Calculated properties

Task: estimate the r2SCAN ΔSCF on r2SCAN+rVV10 geometries result for an F atom (bonded to Mo; one of 5 alike) of intact adsorbed MoF6 on β-Si₃N₄(0001) termination carrying 6.0 OH + 6.0 NH per nm² (coverage 0.67 per nm²) (remark: its lab check passed, but had no case like this; the surface is metastable, as it has a lower form; a bond of the surface opens; less sure, as electrons probably drifted into a level that the hole pulls down).
Answer: F 1s core-level binding energy (CLBE, from the surface's pre-adsorption vacuum level, aligned to one measured peak) 690.10 eV